Calculated properties

[PET-OMat-S (machine-learned potential)] FeSe, sheet, biaxially strained in plane by -1.6%: strain-induced change in total energy = 4.345 meV/atom, average in-plane stress σ2D (+ tensile, − compressive) = -1.336 N/m